Calculated properties

With hybrid DFT (HSE06), we obtain for a defect pair of fluorine incorporated on the carbon sublattice and oxygen in an interstitial position in 4H-carborundum (P6₃mc) a trap level Et − Ev (0/+) of 2.84 eV and a donor ionization energy (0/+) of 0.30 eV.
With DFT (r2SCAN), we obtain for the (111) surface of cubic spinel trigermanium tetranitride (terminated by a half layer of Ge, with Ge and 4 N beneath) a WF of 5.84 eV.